Calculated properties

Compound  Symmetry  System  Theory  Remark  Result
InGa4BP6  P3m1  Sn(P) (site 5 of 6), 1 of 24 replaced  hybrid DFT (HSE06)  doubtful: it includes the strain energy of another functional's geometry  substitution energy 2.71 eV
PtAu4Ag4  I4/mmm  -  PET-OMat-S (machine-learned potential)  -  elastic constant C44 33.84 GPa; Poisson's ratio (Hill average) 0.399; longitudinal speed of sound in a polycrystal 3.241 km/s; transverse speed of sound in a polycrystal 1.330 km/s; elastic Debye temperature 172.6 K